{"formula": "InMg2CaO", "sg": "P4/mmm, #123", "xc": "GGA-PBEsol", "remark": "doubtful: the cell and its end members may not have kept one structure", "ΔH_mix relative to Ca3InO (Pm-3m) and Mg3InO (Pm-3m) [meV/atom]": 5.682}